DFT results

monoclinic hafnium zirconium nitride (HfZr₂N₄) (Cm, no. 8) / DFT (LDA) (remark: doubtful: it includes the strain energy of another functional's geometry) / alloy formation enthalpy from the C2/m parent compounds Hf₃N₄ and Zr₃N₄: 2.336 meV per atom